First-principles data

compound; space group; method; formation energy [eV/atom]
Cd2Sn2Sb3P; C2; r2SCAN+rVV10; -0.07
AcN; Fm-3m; r2SCAN; -1.29